Calculated properties

r2SCAN gives Al<sub>2</sub>Ir<sub>3</sub>Sr in P6/mmm an electric field gradient (EFG) V<sub>zz</sub> at iridium nuclei of -19.9 ×10²¹ V/m² and an asymmetry parameter η of the Ir EFG tensor of 0.44.
r2SCAN+SOC gives CoCuY<sub>2</sub> in P2<sub>1</sub>/m a m<sub>orb</sub>(Co) for M ∥ [1 0 0.35] of 0.069 Bohr magnetons and a m<sub>orb</sub>(Cu) for M ∥ [1 0 0.35] of 0.003 Bohr magnetons.
r2SCAN predicts that AuTi<sub>2</sub>Zn in Pmmm has a Néel temperature of 212 K and a maximum magnon velocity of 15 km s⁻¹.
r2SCAN predicts that Co<sub>7</sub>Ir in Fm-3m has a plasmonic quality factor −ε<sub>1</sub>/ε<sub>2</sub> at 633 nm of 0.39.
r2SCAN+rVV10 predicts that In(101) bonded to LiAlO<sub>2</sub>(100) (remark: this method failed a lab check: a work of adhesion's change between two substrates) has a work of separation of 0.36 J/m^2, a work of adhesion (lesser of the work of separation and twice the metal surface energy) of 0.36 J/m^2 and a wetting angle of 108 deg.
r2SCAN predicts that Ir-193 Mossbauer data on B<sub>4</sub>Ir<sub>4</sub>Mg in P4<sub>2</sub>/nmc has a Mössbauer quadrupole splitting of iridium of -1.26 mm/s, an electric field gradient (EFG) V<sub>zz</sub> at iridium nuclei of -7.13 ×10²¹ V/m² and an asymmetry parameter η of the Ir EFG tensor of 0.97.
r2SCAN+rVV10 shifted to the HSE06 gap predicts that At<sub>3</sub>Cl<sub>3</sub>Zr<sub>2</sub> in Amm2 has a real part of the complex refractive index at 589 nm of 1.77.
r2SCAN predicts that Co<sub>4</sub>Ni<sub>15</sub>W in P4/mmm has an asymmetry parameter η of the W EFG tensor of 0.00.
r2SCAN predicts that Au<sub>6</sub>Ca<sub>2</sub>Sn in P-3m1 has a size of the Au NMR quadrupolar coupling C<sub>Q</sub> of 123 MHz and a highest Au NQR frequency of 61.4 MHz.
r2SCAN predicts that PdAuGa3 in Immm has a size of the Au NMR quadrupolar coupling C<sub>Q</sub> of 80.5 MHz and a highest Au NQR frequency of 42.6 MHz.
r2SCAN+rVV10 gives Pt(111) on K-ended KMgF3(001) (cubic perovskite structure) an interfacial distance of 2.98 angstrom.
r2SCAN+rVV10 predicts that the 2D heterostructure GeBi<sub>2</sub>Te<sub>4</sub>/GaS has an interfacial dipole shift of 0.016 eV.
r2SCAN+rVV10 predicts that Bi<sub>2</sub>In<sub>2</sub>PSr<sub>2</sub> in C2/m has a luminous transmittance of a 10 nm thick film of 32 %.
r2SCAN with HSE06 band edges predicts that Cl at the O position (ClO) in cuspidine (Ca<sub>4</sub>F<sub>2</sub>O<sub>7</sub>Si<sub>2</sub>) (4e site, x = 0.3, y = 0.54, z = 0.84, in the growth limit that most favours the defect) has an energy of defect formation with the Fermi level at the gap centre of 0.82 eV.
r2SCAN gives Fe<sub>2</sub>In<sub>5</sub>Zr<sub>4</sub> in P2/m a T<sub>Curie</sub> of 249 K, a mean-field estimate of the ordering temperature of 611 K, a Curie-Weiss temperature θ<sub>CW</sub> of 611 K, a spin-wave bandwidth of 705 meV, a spin stiffness D of 649 meV Å² and an exchange stiffness of 2.1 pJ/m.
HSE06 gives Ba<sub>2</sub>HfLaO<sub>6</sub> in C2/m a maximum absolute local magnetic moment on O (atomic-sphere integration) of 0.45 Bohr magnetons.
HSE06 predicts that Ag<sub>2</sub>Br<sub>6</sub>Cu in P2<sub>1</sub>/c has a maximum absolute local magnetic moment on Cu (atomic-sphere integration) of 0.56 Bohr magnetons.
r2SCAN predicts that the 197Au Mössbauer spectrum of LaAuZn in P63/mmc has a Mössbauer quadrupole splitting of gold of 4.27 mm/s, an electric field gradient (EFG) V<sub>zz</sub> at gold nuclei of 40.3 ×10²¹ V/m² and an asymmetry parameter η of the Au EFG tensor of 0.00.
r2SCAN+rVV10 predicts that Ir-193 Mossbauer data on Cl<sub>6</sub>CuIrRb<sub>2</sub> in P-3m1 has a Mössbauer quadrupole splitting of iridium of 0.28 mm/s, an electric field gradient (EFG) V<sub>zz</sub> at iridium nuclei of 1.79 ×10²¹ V/m² and an asymmetry parameter η of the Ir EFG tensor of 0.00.
r2SCAN+rVV10 with HSE06 band edges gives interstitial Sn in chalcopyrite CdSnP2 in I-42d (in the growth that favours it most) (remark: further charges may be stable) a ΔE<sub>f</sub>(q = +4) with the Fermi energy at the VBM of 1.51 eV and a ΔE<sub>f</sub>(q = +3) with the Fermi energy at the VBM of 1.79 eV.
rVV10 gives α-germanium(II) telluride in R3m a bulk modulus B<sub>0</sub> of 34 GPa. As measured, GeTe (R3m) has a bulk modulus of 49.9 GPa.
r2SCAN+SOC gives Cu<sub>3</sub>Ni<sub>3</sub>Pt<sub>2</sub> in Pmmm a magneto-crystalline anisotropy energy density K<sub>MCA</sub> of 0.83 MJ/m³, a magnetocrystalline anisotropy energy of 0.17 meV per magnetic atom, an anisotropy field of 6.3 T, a κ (magnetic hardness) of 3.10 and a BH_max limit of 22 kJ/m³.
r2SCAN gives Ir-193 Mossbauer data on B<sub>2</sub>IrPt<sub>3</sub> in C2/m a Mössbauer quadrupole splitting of iridium of -2.88 mm/s, an electric field gradient (EFG) V<sub>zz</sub> at iridium nuclei of -18.7 ×10²¹ V/m² and an asymmetry parameter η of the Ir EFG tensor of 0.01.
r2SCAN gives IrPdZn<sub>5</sub> in P4/mmm an electric field gradient (EFG) V<sub>zz</sub> at iridium nuclei of 0.53 ×10²¹ V/m², an asymmetry parameter η of the Ir EFG tensor of 0.00, a size of the Ir NMR quadrupolar coupling C<sub>Q</sub> of 10.4 MHz and a highest Ir NQR frequency of 5.18 MHz.
r2SCAN+rVV10 predicts that Au<sub>3</sub>TaTe<sub>4</sub> in P-43m has an electric field gradient (EFG) V<sub>zz</sub> at gold nuclei of -12.8 ×10²¹ V/m², an asymmetry parameter η of the Au EFG tensor of 0.00, a size of the Au NMR quadrupolar coupling C<sub>Q</sub> of 169 MHz and a highest Au NQR frequency of 84.4 MHz.
r2SCAN+SOC predicts that free carriers (electrons) in lithium hexafluorostannate in P4<sub>2</sub>/mnm has an absolute Seebeck coefficient S(T = 300 K) at doping level N = 1e+21 cm⁻³ of -26 μV K⁻¹.
r2SCAN gives ScY<sub>2</sub>Zn in P4mm an electric field gradient (EFG) V<sub>zz</sub> at scandium nuclei of 0.76 ×10²¹ V/m², an asymmetry parameter η of the Sc EFG tensor of 0.44, a size of the Sc NMR quadrupolar coupling C<sub>Q</sub> of 4.03 MHz, a highest Sc NQR frequency of 0.847 MHz, an electric field gradient (EFG) V<sub>zz</sub> at zinc nuclei of -0.76 ×10²¹ V/m² and an asymmetry parameter η of the Zn EFG tensor of 0.33.
HSE06 gives Se on Tl's site in Tl2HfSe3 in P21/m (site 2e at 0.06 0.25 0.16) a (-1/+1) thermodynamic transition level above the valence band edge of 0.19 eV and a (-1/+1) thermodynamic transition level below the conduction band edge of 0.83 eV.
r2SCAN+U gives Ca<sub>15</sub>Ir<sub>4</sub>NiO<sub>24</sub> in C2 a total m<sub>s</sub> (with SOC) of 1.51 μB per formula unit.
r2SCAN+SOC gives Na<sub>2</sub>O<sub>3</sub>Pt in Fddd an intrinsic a-axis thermopower at 900 K of -682 μV K⁻¹, a thermopower S (undoped, b direction, 900 K) of -586 μV K⁻¹ and a Seebeck coefficient S<sub>c</sub> of the undoped material at 900 K of -678 μV K⁻¹.
r2SCAN+SOC gives free carriers (electrons) in Bi<sub>3</sub>O<sub>2</sub>S<sub>3</sub> in I4/mmm (remark: The undoped crystal's own electrons and holes change the coefficient by 10 μV/K or more up to 10¹⁹ per cm³ at 300 K, up to 10¹⁹ at 600 K and up to 10²⁰ at 900 K, and the second set's often at heavier doping and lower temperature too. Those values hang on the gap, and on giving electrons and holes the same relaxation time. r2SCAN usually makes a gap too narrow. HSE06 gives these bands a gap of 0.36 eV) a (PF/τ)_max (300 K) of 8.8 ×10¹⁰ W/(m K² s), a (PF/τ)_max (600 K) of 14 ×10¹⁰ W/(m K² s) and a (PF/τ)_max (900 K) of 30 ×10¹⁰ W/(m K² s).
r2SCAN gives Co<sub>2</sub>Hf<sub>5</sub>Ir in I4/mcm a size of the Ir NMR quadrupolar coupling C<sub>Q</sub> of 40.8 MHz and a highest Ir NQR frequency of 20.4 MHz.